DFT results

We ran PBEsol on a (10-10) slab of ScAg3Zn2 (No. 194) (11.6 Å film) and found that its electron work function is 4.38 eV.